Relaxed structures from a DFT study of Pd on C's site in C (Fd-3m)

They can include metastable forms and reference structures, such as a clean host or a free molecule. Learned potentials proposed many of the starting structures, and made any amorphous part.

A periodic cell (C255Pd, net moment 2 μB), relaxed in DD-r2SCAN (17.3% exact exchange):
256
Lattice="-7.0916 7.0916 7.0916 7.0916 -7.0916 7.0916 7.0916 7.0916 -7.0916" pbc="T T T"
C 6.202 6.202 -6.199
C 7.086 5.321 -5.317
C 5.317 7.091 -5.315
C 6.203 4.431 -4.431
C 4.433 6.205 -4.429
C 3.549 3.547 -3.543
C 7.089 3.546 -3.546
C 5.319 5.319 -3.545
C 3.551 7.098 -3.544
C 2.667 2.663 -2.655
C 6.204 2.658 -2.66
C 4.435 4.433 -2.658
C 7.975 4.433 -2.662
C 2.672 6.218 -2.659
C 6.204 6.205 -2.66
C 4.434 7.981 -2.661
C 3.549 1.775 -1.772
C 7.089 1.772 -1.773
C 5.32 3.543 -1.775
C 8.864 3.543 -1.776
C 1.794 3.556 -1.762
C 3.552 5.323 -1.772
C 7.091 5.316 -1.775
C 1.776 7.097 -1.774
C 5.319 7.092 -1.775
C 3.544 8.866 -1.777
C 10.6 1.744 -1.736
C 2.665 0.89 -0.883
C 6.203 0.888 -0.887
C 9.715 0.877 -0.852
C 4.435 2.66 -0.885
C 7.975 2.656 -0.885
C 2.671 4.438 -0.88
C 6.205 4.426 -0.892
C 0.891 6.215 -0.881
C 4.434 6.205 -0.889
C 2.655 7.982 -0.892
C 0.932 2.662 -0.842
C -0.001 0 0.004
C 3.546 0.006 -0.004
C 7.086 0.001 0.003
C 10.629 -0.012 0.019
C 1.796 1.776 0.024
C 5.319 1.774 0.001
C 8.847 1.769 0.017
C 3.552 3.546 0.005
C 7.091 3.543 -0.002
C 0.011 3.553 0.019
C 1.777 5.323 0.004
C 5.32 5.308 -0.011
C -0.002 7.096 0.003
C 3.545 7.093 -0.004
C 1.749 8.868 -0.024
C 2.614 9.754 0.841
C 2.654 -0.876 0.881
C 6.202 -0.881 0.883
C 9.745 -0.892 0.897
C 0.889 0.889 0.893
C 4.433 0.889 0.887
C 7.968 0.887 0.896
C 11.521 0.883 0.893
C -0.884 2.661 0.893
C 2.672 2.659 0.9
C 6.204 2.658 0.887
C 9.749 2.656 0.889
C 0.891 4.437 0.897
C 4.434 4.429 0.887
C 7.981 4.426 0.883
C -0.888 6.214 0.896
C 2.66 6.207 0.889
C 6.206 6.181 0.863
C 0.88 7.98 0.883
C 4.427 7.983 0.874
C 0.875 11.528 0.881
C 5.325 7.066 1.748
C 3.496 8.884 1.718
C 3.538 -1.755 1.761
C 7.091 -1.769 1.773
C 10.638 -1.777 1.779
C 1.769 0.004 1.774
C 5.317 0.003 1.772
C 8.861 0.001 1.778
C 0 1.773 1.776
C 3.551 1.774 1.78
C 7.086 1.772 1.777
C 10.636 1.772 1.775
C -1.773 3.546 1.775
C 1.776 3.544 1.779
C 5.319 3.544 1.774
C 8.866 3.543 1.773
C -0.002 5.321 1.778
C 3.545 5.314 1.775
C 7.095 5.308 1.769
C -1.773 7.096 1.777
C 1.768 7.092 1.773
C -0.004 8.865 1.772
C -1.775 10.631 1.78
C 1.754 10.645 1.761
C 9.756 -2.656 2.664
C 2.624 -2.625 2.651
C 6.204 -2.648 2.659
C 0.876 -0.877 2.66
C 4.43 -0.88 2.656
C 7.98 -0.881 2.662
C -0.889 0.888 2.661
C 2.659 0.888 2.661
C 6.203 0.888 2.661
C 9.751 0.888 2.661
C -2.66 2.658 2.66
C 0.885 2.658 2.662
C 4.434 2.657 2.663
C 7.977 2.658 2.66
C -0.889 4.431 2.661
C 2.655 4.426 2.664
C 6.205 4.427 2.659
C -2.659 6.205 2.66
C 0.88 6.202 2.662
C 4.427 6.192 2.665
C -0.889 7.98 2.661
C 2.647 7.978 2.659
C -2.659 9.748 2.663
C 0.879 9.753 2.656
C 3.508 -3.509 3.518
C 1.755 -1.757 3.542
C 5.321 -1.766 3.543
C 8.888 -1.75 3.55
C -0.005 0.004 3.546
C 3.545 0.002 3.545
C 7.091 0.003 3.547
C -1.774 1.773 3.546
C 1.772 1.772 3.547
C 5.317 1.773 3.547
C 8.863 1.774 3.545
C -3.545 3.543 3.544
C -0.007 3.539 3.547
C 3.544 3.541 3.548
C 7.09 3.544 3.545
C -1.775 5.319 3.545
C 1.749 5.295 3.55
C 5.316 5.31 3.548
C -3.545 7.092 3.545
C -0.004 7.091 3.546
C -1.774 8.865 3.547
C 1.765 8.862 3.543
C 7.146 -3.498 3.566
C 3.496 7.036 3.566
C 4.439 -2.652 4.425
C 8.023 -2.615 4.435
C 2.657 -0.884 4.43
C 6.208 -0.88 4.434
C 0.885 0.886 4.432
C 4.432 0.887 4.432
C 7.977 0.889 4.431
C -0.891 2.657 4.431
C 2.657 2.656 4.433
C 6.201 2.657 4.43
C 9.749 2.66 4.429
C -2.661 4.433 4.429
C 0.872 4.419 4.432
C 4.427 4.424 4.436
C 7.977 4.429 4.43
C -4.43 6.205 4.43
C -0.89 6.205 4.431
C 2.614 6.159 4.435
C 6.199 6.192 4.436
C -2.659 7.981 4.43
C 0.879 7.974 4.434
C 2.651 9.743 4.425
C 6.432 -4.247 4.618
C 4.246 7.75 4.618
C 3.548 -1.773 5.316
C 7.103 -1.755 5.326
C 1.774 0 5.316
C 5.318 0.002 5.319
C -0.002 1.771 5.317
C 3.547 1.771 5.317
C 7.084 1.774 5.313
C -1.776 3.547 5.315
C 1.767 3.539 5.32
C 5.316 3.541 5.32
C 8.859 3.546 5.312
C -3.547 5.323 5.312
C -0.007 5.315 5.318
C 3.534 5.297 5.33
C 7.089 5.314 5.319
C -5.315 7.093 5.319
C -1.775 7.098 5.313
C 1.754 7.079 5.326
C 7.146 -5.299 5.367
C 5.346 -3.509 5.356
C 5.298 7.036 5.367
C 6.204 -6.206 6.217
C 4.439 -4.44 6.213
C 2.662 -2.664 6.201
C 6.213 -2.625 6.24
C 0.889 -0.89 6.2
C 4.434 -0.884 6.206
C -0.887 0.885 6.201
C 2.664 0.885 6.2
C 6.203 0.888 6.205
C -2.664 2.663 6.197
C 0.885 2.656 6.202
C 4.431 2.656 6.206
C 7.964 2.659 6.192
C -4.439 4.438 6.193
C -0.891 4.435 6.199
C 2.652 4.42 6.212
C 6.2 4.426 6.209
C -2.66 6.218 6.192
C 0.875 6.199 6.21
C 4.428 6.159 6.25
C 5.321 -5.322 7.099
C 3.548 -3.549 7.092
C 1.775 -1.777 7.088
C 5.322 -1.757 7.108
C 0.004 -0.005 7.082
C 3.548 0 7.09
C -1.776 1.775 7.084
C 1.783 1.771 7.081
C 5.317 1.772 7.092
C -0.003 3.546 7.088
C 3.544 3.539 7.097
C 7.085 3.544 7.088
C -3.557 3.556 7.07
C -5.324 5.323 7.087
C -1.778 5.342 7.068
C 1.768 5.314 7.096
C 5.314 5.295 7.115
C -2.663 4.476 7.932
C 4.434 -2.659 7.981
C 2.664 -0.89 7.975
C 0.909 0.884 7.955
C 4.432 0.886 7.979
C -0.893 2.663 7.965
C 2.661 2.656 7.979
C 6.202 2.658 7.979
C 0.883 4.43 7.981
C 4.431 4.419 7.992
C 0.024 1.766 8.84
C -1.794 3.594 8.809
C 3.548 -1.775 8.865
C 1.782 -0.005 8.86
C 3.547 1.771 8.866
C 1.776 3.546 8.866
C -2.846 2.845 9.523
C -0.761 0.76 9.625
C 0.909 -0.911 9.749
C 2.664 -2.665 9.75
C 2.663 0.885 9.75
C 0.899 2.663 9.756
C 1.783 -1.784 10.636
C 0.024 -0.025 10.631
C 1.78 1.775 10.64
Pd -1.825 1.824 10.689
C 0.899 0.891 11.528
C 0.883 -0.884 13.295

A periodic cell (C255Pd, charge -1, net moment 3 μB), relaxed in DD-r2SCAN (17.3% exact exchange):
256
Lattice="-7.0916 7.0916 7.0916 7.0916 -7.0916 7.0916 7.0916 7.0916 -7.0916" pbc="T T T"
C 6.201 6.203 -6.2
C 7.085 5.322 -5.318
C 5.316 7.091 -5.316
C 6.202 4.432 -4.431
C 4.432 6.205 -4.43
C 3.547 3.546 -3.544
C 7.088 3.546 -3.547
C 5.318 5.319 -3.545
C 3.55 7.097 -3.544
C 2.664 2.661 -2.657
C 4.433 4.432 -2.66
C 7.973 4.434 -2.662
C 2.67 6.217 -2.66
C 6.203 6.205 -2.661
C 4.433 7.98 -2.66
C 3.547 1.774 -1.772
C 7.088 1.772 -1.772
C 5.319 3.54 -1.778
C 8.861 3.544 -1.775
C 1.789 3.554 -1.764
C 3.55 5.322 -1.773
C 7.09 5.315 -1.778
C 1.776 7.097 -1.773
C 5.319 7.091 -1.775
C 3.545 8.866 -1.775
C 10.595 1.749 -1.731
C 2.663 0.889 -0.884
C 6.202 0.887 -0.886
C 4.433 2.658 -0.886
C 7.973 2.656 -0.884
C 2.668 4.437 -0.881
C 6.203 4.42 -0.898
C 0.89 6.215 -0.881
C 4.434 6.203 -0.89
C 2.656 7.981 -0.89
C 9.711 0.885 -0.847
C 0.924 2.66 -0.847
C -0.003 0.002 0.002
C 3.545 0.005 -0.003
C 7.085 0 0.004
C 10.628 -0.009 0.017
C 1.793 1.777 0.021
C 5.318 1.773 0
C 8.843 1.769 0.021
C 3.55 3.545 0.004
C 7.09 3.54 -0.003
C 0.008 3.554 0.017
C 1.776 5.323 0.005
C 5.322 5.298 -0.02
C -0.001 7.097 0.004
C 3.547 7.094 -0.002
C 1.751 8.869 -0.02
C 6.205 6.166 0.848
C 2.619 9.752 0.848
C 2.654 -0.877 0.882
C 6.201 -0.882 0.885
C 9.745 -0.891 0.896
C 0.887 0.889 0.891
C 4.432 0.888 0.887
C 7.965 0.887 0.899
C 11.521 0.884 0.892
C -0.885 2.661 0.892
C 2.67 2.659 0.899
C 6.203 2.657 0.887
C 9.748 2.656 0.891
C 0.89 4.437 0.896
C 4.434 4.428 0.885
C 7.982 4.423 0.882
C -0.888 6.217 0.899
C 2.661 6.208 0.89
C 0.881 7.981 0.885
C 4.433 7.98 0.879
C 0.876 11.528 0.882
C 5.342 7.05 1.732
C 3.503 8.888 1.732
C 3.536 -1.756 1.765
C 7.088 -1.771 1.775
C 10.637 -1.777 1.779
C 1.768 0.005 1.774
C 5.316 0.002 1.773
C 8.86 0 1.779
C -0.001 1.774 1.776
C 3.55 1.774 1.779
C 7.085 1.771 1.779
C 10.636 1.772 1.776
C -1.773 3.546 1.776
C 1.776 3.545 1.779
C 5.319 3.543 1.773
C 8.867 3.54 1.774
C -0.001 5.322 1.779
C 3.547 5.317 1.775
C 7.099 5.302 1.765
C -1.773 7.097 1.779
C 1.77 7.094 1.775
C -0.003 8.866 1.773
C -1.775 10.632 1.779
C 1.755 10.646 1.765
C 6.202 -2.651 2.662
C 9.754 -2.657 2.663
C 2.619 -2.62 2.659
C 0.874 -0.875 2.66
C 4.429 -0.881 2.658
C 7.979 -0.882 2.663
C -0.89 0.889 2.661
C 2.659 0.888 2.661
C 6.202 0.888 2.662
C 9.75 0.887 2.662
C -2.658 2.657 2.661
C 0.885 2.658 2.662
C 4.433 2.658 2.662
C 7.977 2.657 2.661
C -0.888 4.432 2.662
C 2.656 4.428 2.663
C 6.206 4.427 2.658
C -2.659 6.205 2.661
C 0.881 6.203 2.663
C 4.433 6.197 2.662
C -0.889 7.98 2.662
C 2.65 7.98 2.662
C -2.659 9.749 2.662
C 0.88 9.753 2.658
C 3.503 -3.504 3.522
C 1.751 -1.752 3.542
C 5.318 -1.768 3.546
C -0.007 0.006 3.545
C 3.545 0.002 3.545
C 7.091 0.002 3.547
C -1.774 1.773 3.546
C 1.772 1.773 3.546
C 5.318 1.773 3.546
C 8.863 1.773 3.546
C -3.541 3.54 3.545
C -0.007 3.54 3.548
C 3.545 3.543 3.547
C 7.091 3.543 3.545
C -1.774 5.319 3.546
C 5.318 5.314 3.546
C -3.545 7.091 3.545
C -0.003 7.091 3.547
C -1.774 8.864 3.546
C 1.767 8.864 3.546
C 7.132 -3.504 3.57
C 8.884 -1.752 3.551
C 1.751 5.298 3.551
C 3.503 7.05 3.57
C 4.433 -2.651 4.431
C 8.016 -2.62 4.434
C 2.656 -0.882 4.43
C 6.206 -0.881 4.435
C 0.885 0.887 4.431
C 4.433 0.888 4.43
C 7.977 0.888 4.432
C -0.89 2.657 4.431
C 2.659 2.657 4.432
C 6.202 2.658 4.43
C 9.75 2.658 4.431
C -2.66 4.432 4.431
C 0.874 4.42 4.432
C 4.429 4.427 4.435
C 7.979 4.428 4.43
C -4.429 6.203 4.43
C -0.889 6.205 4.432
C 2.619 6.166 4.434
C 6.202 6.197 4.431
C -2.659 7.98 4.43
C 0.88 7.976 4.435
C -0.889 9.749 4.43
C 2.65 9.749 4.431
C 6.394 -4.242 4.623
C 4.241 7.788 4.623
C 3.547 -1.771 5.317
C 7.099 -1.756 5.328
C 1.776 0 5.314
C 5.319 0.002 5.319
C -0.001 1.772 5.317
C 3.55 1.771 5.314
C 7.085 1.774 5.314
C -1.775 3.546 5.317
C 1.768 3.54 5.319
C 5.316 3.543 5.319
C 8.86 3.545 5.314
C -3.547 5.322 5.314
C -0.007 5.315 5.319
C 3.536 5.302 5.328
C 7.088 5.317 5.317
C -5.318 7.094 5.317
C -1.775 7.097 5.314
C 1.755 7.083 5.328
C 7.132 -5.295 5.361
C 5.342 -3.504 5.361
C 5.294 7.05 5.361
C 6.202 -6.203 6.214
C 4.433 -4.434 6.214
C 2.661 -2.662 6.203
C 6.205 -2.62 6.245
C 0.89 -0.891 6.196
C 4.434 -0.882 6.208
C -0.885 0.884 6.2
C 2.67 0.887 6.194
C 6.203 0.888 6.205
C -2.663 2.661 6.2
C 0.887 2.656 6.201
C 4.432 2.657 6.205
C 7.965 2.659 6.194
C -4.438 4.437 6.196
C -0.891 4.434 6.201
C 2.654 4.423 6.21
C 6.201 4.428 6.208
C -2.66 6.217 6.194
C 0.876 6.2 6.21
C 4.43 6.166 6.245
C 5.318 -5.319 7.097
C 3.547 -3.548 7.094
C 1.776 -1.777 7.088
C 5.322 -1.752 7.113
C 0.008 -0.009 7.075
C 3.55 0 7.088
C -1.774 1.773 7.087
C 1.793 1.769 7.071
C 5.318 1.773 7.092
C -0.003 3.544 7.09
C 3.545 3.54 7.096
C 7.085 3.545 7.088
C -3.556 3.554 7.075
C -5.324 5.323 7.088
C -1.778 5.339 7.071
C 1.768 5.314 7.096
C 5.313 5.298 7.113
C 0.924 0.885 7.939
C -2.662 4.471 7.939
C 4.434 -2.657 7.983
C 2.668 -0.891 7.974
C 4.433 0.887 7.979
C -0.89 2.657 7.97
C 2.663 2.656 7.976
C 6.202 2.658 7.979
C 0.882 4.429 7.981
C 4.432 4.42 7.99
C 0.04 1.749 8.824
C -1.798 3.587 8.824
C 3.55 -1.777 8.865
C 1.789 -0.009 8.856
C 3.547 1.772 8.865
C 1.774 3.544 8.867
C -0.697 0.696 9.561
C -2.851 2.85 9.561
C 2.664 0.884 9.749
C 2.67 -2.671 9.752
C 0.924 -0.926 9.75
C 0.894 2.657 9.754
C 1.793 -1.794 10.634
C 0.04 -0.042 10.614
Pd -1.774 1.773 10.638
C 1.777 1.773 10.638
C 0.894 0.888 11.522
C 0.882 -0.884 13.294

A periodic cell (C255Pd, charge +1, net moment 1 μB), relaxed in r2SCAN:
256
Lattice="-7.1201 7.1201 7.1201 7.1201 -7.1201 7.1201 7.1201 7.1201 -7.1201" pbc="T T T"
C 6.226 6.23 -6.226
C 7.114 5.344 -5.34
C 5.338 7.12 -5.337
C 6.226 4.451 -4.45
C 4.449 6.23 -4.448
C 3.561 3.56 -3.56
C 7.115 3.561 -3.561
C 5.338 5.34 -3.561
C 3.562 7.123 -3.559
C 2.675 2.672 -2.668
C 9.77 2.673 -2.667
C 4.45 4.449 -2.671
C 8.003 4.452 -2.674
C 2.676 6.237 -2.669
C 6.228 6.23 -2.673
C 4.451 8.011 -2.671
C 2.67 9.789 -2.671
C 3.561 1.78 -1.78
C 7.115 1.778 -1.779
C 1.792 3.567 -1.773
C 5.34 3.553 -1.787
C 8.892 3.561 -1.778
C 3.562 5.342 -1.781
C 7.119 5.336 -1.787
C 1.782 7.124 -1.779
C 5.34 7.119 -1.784
C 3.56 8.9 -1.782
C 10.635 1.775 -1.736
C 2.672 0.893 -0.889
C 6.226 0.89 -0.889
C 9.752 0.885 -0.852
C 0.917 2.68 -0.86
C 4.45 2.669 -0.891
C 8.003 2.666 -0.888
C 6.229 4.436 -0.904
C 2.677 4.455 -0.885
C 0.894 6.24 -0.884
C 4.453 6.227 -0.896
C 2.669 8.013 -0.892
C -0.002 0.002 0.004
C 3.559 0.004 -0.002
C 7.114 0 0.004
C 10.669 -0.006 0.017
C 1.791 1.782 0.013
C 5.338 1.779 0
C 8.881 1.778 0.018
C 0.005 3.57 0.017
C 3.562 3.559 0.002
C 7.119 3.553 -0.004
C 1.783 5.344 0.004
C 5.343 5.315 -0.025
C 0 7.126 0.004
C 3.561 7.12 -0.002
C 1.767 8.902 -0.011
C 6.238 6.18 0.84
C 2.663 -0.88 0.885
C 6.226 -0.887 0.89
C 9.783 -0.895 0.9
C 0.889 0.894 0.894
C 4.449 0.892 0.89
C 7.999 0.889 0.901
C 11.566 0.888 0.899
C -0.889 2.674 0.899
C 2.676 2.671 0.897
C 6.228 2.667 0.89
C 9.787 2.666 0.897
C 4.453 4.444 0.887
C 8.016 4.436 0.883
C 0.894 4.456 0.9
C -0.889 6.241 0.901
C 2.672 6.233 0.893
C 0.886 8.014 0.89
C 4.457 8.01 0.878
C 2.64 9.8 0.863
C 0.88 11.576 0.885
C 5.362 7.064 1.724
C 3.549 -1.763 1.774
C 7.118 -1.777 1.782
C 10.679 -1.783 1.785
C 1.775 0.006 1.78
C 5.338 0.003 1.78
C 8.896 0 1.786
C -0.001 1.782 1.784
C 3.562 1.781 1.783
C 7.115 1.778 1.785
C 10.679 1.778 1.785
C -1.779 3.561 1.785
C 1.782 3.561 1.785
C 5.34 3.556 1.779
C 8.904 3.553 1.781
C 0 5.344 1.786
C 3.56 5.337 1.781
C 7.132 5.315 1.768
C -1.779 7.125 1.785
C 1.776 7.122 1.782
C -0.004 8.902 1.78
C 3.526 8.915 1.757
C -1.782 10.678 1.783
C 1.763 10.69 1.774
C 6.224 -2.655 2.675
C 9.792 -2.67 2.673
C 2.632 -2.632 2.665
C 0.879 -0.88 2.669
C 4.446 -0.882 2.668
C 8.009 -0.887 2.674
C -0.892 0.892 2.672
C 2.669 0.893 2.67
C 6.228 0.891 2.672
C 9.789 0.89 2.673
C -2.668 2.667 2.673
C 0.89 2.671 2.672
C 4.451 2.669 2.671
C 8.01 2.667 2.671
C 2.669 4.448 2.673
C 6.234 4.441 2.666
C -0.89 4.451 2.673
C -2.667 6.23 2.671
C 0.886 6.23 2.674
C 4.457 6.218 2.67
C -0.892 8.012 2.672
C 2.654 8.015 2.675
C -2.67 9.789 2.671
C 0.881 9.794 2.668
C 3.515 -3.516 3.555
C 7.143 -3.527 3.575
C 1.761 -1.762 3.558
C 5.337 -1.769 3.563
C 8.911 -1.768 3.562
C -0.005 0.004 3.559
C 3.559 0.004 3.559
C 7.12 0.003 3.562
C -1.78 1.779 3.561
C 1.78 1.781 3.559
C 5.34 1.78 3.56
C 8.9 1.779 3.561
C -3.554 3.553 3.56
C -0.003 3.558 3.561
C 3.56 3.558 3.56
C 7.121 3.556 3.56
C -1.78 5.34 3.561
C 1.767 5.329 3.562
C 5.341 5.332 3.559
C -3.556 7.119 3.56
C -0.004 7.12 3.562
C 3.526 7.096 3.575
C -1.781 8.899 3.56
C 1.768 8.903 3.563
C 2.667 -0.884 4.447
C 0.89 0.891 4.447
C 4.452 0.893 4.447
C -0.891 2.669 4.449
C 2.67 2.669 4.449
C 6.229 2.669 4.449
C -2.669 4.449 4.449
C 8.013 4.444 4.447
C -4.445 6.227 4.447
C 6.229 6.218 4.443
C -2.67 8.011 4.449
C -0.893 9.787 4.447
C 4.447 -2.651 4.453
C 8.037 -2.64 4.46
C 6.231 -0.882 4.454
C 8.01 0.892 4.451
C 0.883 4.444 4.451
C 4.448 4.445 4.452
C -0.893 6.23 4.451
C 2.64 6.203 4.46
C 0.881 8.008 4.454
C 6.355 -4.279 4.621
C 4.279 7.885 4.621
C 3.558 -1.773 5.342
C 1.784 0.001 5.333
C 5.341 0.004 5.341
C 0.001 1.779 5.336
C 3.566 1.78 5.333
C 7.117 1.781 5.338
C -1.781 3.56 5.339
C 1.777 3.557 5.339
C 5.339 3.558 5.34
C 8.898 3.559 5.337
C -3.559 5.342 5.337
C -0.005 5.338 5.341
C 3.552 5.327 5.347
C 7.119 5.337 5.339
C -5.338 7.12 5.339
C -1.782 7.123 5.338
C 7.143 -5.326 5.374
C 5.345 -3.516 5.384
C 7.125 -1.763 5.35
C 1.763 7.114 5.35
C 5.325 7.096 5.374
C 6.224 -6.225 6.245
C 4.447 -4.448 6.25
C 2.671 -2.671 6.229
C 0.896 -0.897 6.216
C 4.453 -0.884 6.232
C -0.886 0.886 6.221
C 2.684 0.89 6.216
C 6.23 0.893 6.231
C -2.672 2.672 6.225
C 0.893 2.667 6.224
C 4.451 2.669 6.229
C 8.003 2.671 6.224
C 2.665 4.442 6.235
C 6.227 4.448 6.231
C -4.455 4.455 6.223
C -0.893 4.45 6.228
C -2.672 6.237 6.224
C 0.88 6.225 6.236
C 6.234 -2.632 6.268
C 4.439 6.203 6.26
C 5.337 -5.337 7.132
C 3.558 -3.559 7.128
C 1.784 -1.785 7.116
C 5.342 -1.762 7.138
C 0.012 -0.013 7.095
C 3.567 0.001 7.116
C -1.779 1.779 7.112
C 1.805 1.777 7.095
C 5.34 1.781 7.12
C -3.568 3.567 7.108
C -0.001 3.559 7.118
C 3.561 3.557 7.122
C 7.115 3.561 7.118
C -5.345 5.344 7.117
C 1.775 5.337 7.124
C 5.337 5.329 7.133
C -1.783 5.352 7.109
C 4.453 -2.668 8.017
C 2.683 -0.897 8.003
C 0.939 0.881 7.96
C 4.453 0.891 8.01
C -0.891 2.663 7.998
C 2.675 2.667 8.007
C 6.227 2.671 8.01
C 0.886 4.447 8.013
C 4.448 4.444 8.017
C -2.681 4.48 7.983
C 0.056 1.757 8.844
C 3.567 -1.785 8.901
C 1.805 -0.013 8.888
C 3.564 1.779 8.899
C -1.795 3.593 8.877
C 1.782 3.559 8.901
C -0.645 0.645 9.545
C -2.841 2.841 9.665
C 2.684 -2.684 9.79
C 0.939 -0.94 9.782
C 2.679 0.886 9.786
C 0.901 2.663 9.79
Pd -1.72 1.719 10.62
C 1.805 -1.805 10.677
C 0.056 -0.056 10.657
C 1.788 1.779 10.679
C 0.901 0.89 11.563
C 0.886 -0.887 13.347
